r2SCAN+rVV10 gives the reaction HfCl4 → HfCl3* + Cl* at a full inhibitor layer of (dimethylamino)trimethylsilane (bound by SiMe3(NMe2) → SiC5H14N* + H*; 2.7 per nm²) on pristine Si–Co–Si trilayer-terminated CoSi2(111) (1.10 nm² periodic slab model) (remark: not checked against measurements; a surface atom is drawn up, over an unknown barrier) a reaction energy to the adsorbed products, relative to the separated reactants of -0.12 eV.
rev-vdW-DF2//r2SCAN+rVV10 predicts that MoF6 adsorbed on a full inhibitor layer of butanethiol (bound by BuSH → C4H9S* + ½ H2; 5.9 per nm²) on Mo (110), bare (1.54 nm² periodic slab model) (remark: not checked against measurements; the adsorbed precursor is ionized, so this holds only at about one per cell) has an adsorption energy for molecular (undissociated) adsorption, negative if favorable of -1.27 eV.
transition-state theory on optB88-vdW//r2SCAN+rVV10 gives tetrakis(dimethylamido)hafnium adsorbed on a full inhibitor layer of acetone (bound by acetone → C3H5O* + ½ H2; 4.7 per nm²) on bare W(110) (1.48 nm² cell) (remark: not checked against measurements; with estimated vibrations) an Arrhenius Ea for molecular desorption at 250 °C of 0.84 eV, a log10 of the rate constant for non-dissociative desorption in s⁻¹ at 150 °C of 9.0, a log10 of the rate constant for non-dissociative desorption in s⁻¹ at 250 °C of 11.0 and a log10 of the rate constant for non-dissociative desorption in s⁻¹ at 350 °C of 12.3.
transition-state theory on optB88-vdW//r2SCAN+rVV10 gives H2 adsorbed on amorphous MoO3 with 4.1 OH per nm² (a model of molybdenum's native oxide), carrying the product of O-H* + Ru(dmpd)2 → O-Ru(dmpd)* + Hdmpd (10 Pa gas pressure, 1.46 nm² cell) (remark: not checked against measurements; one patch of a glass that a learned potential made; the precursor's own reaction is doubtful) a log10 θeq of the intact molecule at 250 °C, neglecting reactions of -7.7.
transition-state theory on optB88-vdW//r2SCAN+rVV10 predicts that the reaction Si-H* + GeCl4 → Si-Cl* + GeHCl3 on H-terminated Si(110) (one H per top-layer Si atom) (10 Pa gas pressure, 1.25 nm² cell) (remark: not checked against measurements) has a log10 of the desorption rate constant of the gaseous product in s⁻¹ at 250 °C of 12.9.
optB88-vdW//r2SCAN+rVV10 predicts that RuO4 adsorbed on monoclinic HfO2(-111) chlorinated to 2.3 Cl/nm² at terminal sites and 6.9 Cl/nm² at bridging sites (1.31 nm² periodic slab model) (remark: not checked against measurements; includes the strain of a crowded layer) has an adsorption energy for molecular (undissociated) adsorption, negative if favorable of -0.39 eV.
transition-state theory on rev-vdW-DF2//r2SCAN+rVV10 predicts that the reaction O-H* + ZrCp(NMe2)3 → O-Zr(C5H5)(NMe2)2* + HNMe2 (ZrCp(NMe2)3 = (cyclopentadienyl)tris(dimethylamido)zirconium) at a full inhibitor layer of (dimethylamino)trimethylsilane (bound by SiMe3(NMe2) + H* → SiC3H9* + C2H7N; 2.8 per nm²), less one molecule per cell, on amorphous SiO2 with 4.1 OH per nm² (1.45 nm² cell, gas at 10 Pa) (remark: not checked against measurements; an unconfirmed saddle; one patch of a glass that a learned potential made; the slab has a lower form; with estimated vibrations) has an Arrhenius Ea of the reaction from the adsorbed state at 250 °C of 0.17 eV, a log10 of the rate constant from the adsorbed state in s⁻¹ at 250 °C of 10.1, a base-10 logarithm of the reverse rate coefficient in s⁻¹ at 250 °C of 11.7 and a base-10 logarithm of the reactive sticking coefficient, 250 °C of -3.3.
transition-state theory on r2SCAN+rVV10 predicts that the reaction [CH3O3S]* + Mo(CO)6 → [CH3O3S]Mo(CO)5* + CO at a full inhibitor layer of methanesulfonic acid (bound by MeSO3H → CH3SO3* + ½ H2; 5.6 per nm²) on clean TiN (100) facet (10 Pa gas pressure, 1.78 nm² cell) (remark: not checked against measurements; with estimated vibrations) has an Arrhenius Ea of the reaction from the adsorbed state at 250 °C of 1.41 eV, a log10 of the first-order pre-exponential factor for reaction of the adsorbed species in s⁻¹ at 250 °C of 10.6, a log10 of the rate constant from the adsorbed state in s⁻¹ at 250 °C of -3.0, a base-10 logarithm of the reverse rate coefficient in s⁻¹ at 250 °C of 9.1 and a base-10 logarithm of the reactive sticking coefficient, 250 °C of -17.0.
transition-state theory on r2SCAN+rVV10 gives the reaction Ru(acac)3 → C15H20O6Ru* + H* (by C-H scission; Ru(acac)3 = tris(acetylacetonato)ruthenium) on Co (0001), bare (10 Pa gas pressure, 1.47 nm² cell) (remark: this method missed its lab check on sticking probabilities; a higher saddle may lie on the way; assumes that the H is carried off; crowded by its periodic images; the adsorbed molecule has a nearly broken bond; with estimated vibrations) a log10 of net reaction events per site per second at 150 °C, disregarding competing reactions of -1.1, a log10 of net reaction events per site per second at 250 °C, disregarding competing reactions of 1.3, a log10 of net reaction events per site per second at 350 °C, disregarding competing reactions of 2.9 and a log10 of net reaction events per site per second at 450 °C, disregarding competing reactions of 3.8.
r2SCAN+rVV10 gives the reaction [C4H9S]* + SiH(NMe2)3 → NMe2* + [C4H9S]SiH(NMe2)2 (SiH(NMe2)3 = tris(dimethylamino)silane) at a full inhibitor layer of butanethiol (bound by BuSH → C4H9S* + ½ H2; 5.7 per nm²) on Ru (0001), bare (1.57 nm² periodic slab model) (remark: not checked against measurements; from a constrained structure, not a true saddle) an ETS − E(separated reactants) of 5.78 eV and a surface reaction barrier starting from the adsorbed state of 6.32 eV.
r2SCAN+rVV10 gives pentakis(dimethylamido)tantalum adsorbed on a full inhibitor layer of aniline (bound by aniline → C6H6N* + ½ H2; 5.4 per nm²), less one molecule per cell, on Cu (111), bare (1.48 nm² periodic slab model) (remark: not checked against measurements) an adsorption energy for molecular (undissociated) adsorption, negative if favorable of -0.67 eV.
transition-state theory on optB88-vdW//r2SCAN+rVV10 gives the reaction MoCl5 → MoCl4* + Cl* at a full inhibitor layer of (dimethylamino)dimethyl(3,3,3-trifluoropropyl)silane (bound by SiMe2(C2H4CF3)(NMe2) + H* → SiC5H10F3* + C2H7N; 1.8 per nm²) on OH-terminated amorphous Al2O3 (7.2 OH nm⁻²) (10 Pa gas pressure, 1.11 nm² cell) (remark: not checked against measurements; a product has no bond to the surface, and might desorb; a surface atom is drawn up, over an unknown barrier; an unconfirmed saddle; one patch of a glass that a learned potential made; other bonds change too; the slab has a lower form; with estimated vibrations) a base-10 logarithm of the reverse rate coefficient in s⁻¹ at 400 °C of 0.2.
transition-state theory on optB88-vdW//r2SCAN+rVV10 predicts that H2O adsorbed on a full inhibitor layer of octylphosphonic acid (bound by OctPO3H2 + NH2* → PC8H18O3* + NH3; 4.3 per nm²) on amorphous Si3N4 with 4.3 NH2 and 4.3 NH per nm² (1.16 nm² cell, gas at 10 Pa) (remark: r2SCAN+rVV10 missed its lab check on layers' densities and losses; one patch of a glass that a learned potential made; the slab has a lower form) has a log10 θeq of the intact molecule at 250 °C, neglecting reactions of -11.8.
transition-state theory on optB88-vdW//r2SCAN+rVV10 (no better than guessing on published processes) predicts that the initial uptake of bis(2,4-dimethylpentadienyl)ruthenium with no inhibitor on bare Ru(0001) vs. amorphous Si3N4 (4.3 nm⁻² NH2, 4.3 nm⁻² NH) (10 Pa precursor partial pressure) (remark: r2SCAN+rVV10 missed its lab check on sticking probabilities; first steps on ideal surfaces, not a film's selectivity; one patch of a glass that a learned potential made; the slab has a lower form; this approach missed its lab check on selectivity; uptake on Ru(0001) may be too high; uptake on Si3N4 may be too high) has an orders of magnitude by which uptake on Ru(0001) is faster than on Si3N4 at 150 °C of 6.8, an orders of magnitude by which uptake on Ru(0001) is faster than on Si3N4 at 250 °C of 6.7 and an orders of magnitude by which uptake on Ru(0001) is faster than on Si3N4 at 350 °C of 6.5.
HSE06-D3(BJ)//r2SCAN+rVV10 gives the reaction O-H* + MoO2(acac)2 → O-MoO2(acac)* + Hacac (MoO2(acac)2 = bis(acetylacetonato)dioxomolybdenum) on Cu2O(100) surface bearing 5.6 bridging OH groups per nm², representing the native oxide of copper (1.43 nm² periodic slab model) (remark: r2SCAN+rVV10 missed its lab check on barriers; a lower path may exist; crowded by its periodic images; the saddle covers only part of the step) an ETS − E(separated reactants) of -1.04 eV.
HSE06-D3(BJ)//r2SCAN+rVV10 gives the reaction O-H* + MoO2(acac)2 → O-MoO(OH)(acac)2* (MoO2(acac)2 = bis(acetylacetonato)dioxomolybdenum) on hydroxylated m-ZrO2(-111) surface (4.5 bridging OH/nm²) (1.33 nm² periodic slab model) (remark: r2SCAN+rVV10 missed its lab check on barriers; crowded by its periodic images) an ETS − E(separated reactants) of -0.63 eV.
transition-state theory on r2SCAN+rVV10 gives MoO2Cl2 adsorbed on a full inhibitor layer of butanethiol (bound by BuSH → C4H9S* + ½ H2; 6.5 per nm²), less one molecule per cell, on clean NiAl (110) facet (0.92 nm² periodic slab model) (remark: not checked against measurements; it binds more strongly between the inhibitors; the adsorbed precursor is ionized, so this holds only at about one per cell; the reference layer relaxed to a lower form; with estimated vibrations) an Arrhenius Ea for molecular desorption at 400 °C of 0.71 eV, a log10 of the prefactor of molecular desorption in s⁻¹ at 400 °C of 16.4, a log10 of the rate constant for non-dissociative desorption in s⁻¹ at 250 °C of 9.5, a log10 of the rate constant for non-dissociative desorption in s⁻¹ at 400 °C of 11.1 and a log10 of the rate constant for non-dissociative desorption in s⁻¹ at 550 °C of 12.0.
transition-state theory on rev-vdW-DF2//r2SCAN+rVV10 (no better than guessing on published processes) gives the initial uptake of Si3H8 with no inhibitor on Si(110) capped with one H on every top Si atom, compared with amorphous SiO2 at 4.1 OH per nm² (10 Pa precursor partial pressure) (remark: this method missed its lab check on sticking probabilities; first steps on ideal surfaces, not a film's selectivity; one patch of a glass that a learned potential made; the slab has a lower form; this approach missed its lab check on selectivity) a decimal logarithm of the uptake-rate ratio H:Si(110) to SiO2 at 400 °C of -7.7, a decimal logarithm of the uptake-rate ratio H:Si(110) to SiO2 at 500 °C of -6.6 and a decimal logarithm of the uptake-rate ratio H:Si(110) to SiO2 at 600 °C of -5.7.
r2SCAN+rVV10 predicts that H2O adsorbed on a full inhibitor layer of butylphosphonic acid (bound by BuPO3H2 → PC4H10O3* + ½ H2; 5.2 per nm²) on bare c-TaN(100) (distorted) (1.54 nm² periodic slab model) (remark: the ideal slab's distortion is peculiar to this cell; the reference surface relaxed to a lower form) has a difference in cell dipole moment, after minus before adsorption (positive if its positive end points outward) of 0.00 e Å, a work function change ΔΦ on adsorption of 0.00 eV, a zero-point correction to the adsorption energy, ΔE_ZPE of 0.03 eV and a ΔS_ads^harm at 250 °C, 1 bar of -84 J/(mol K).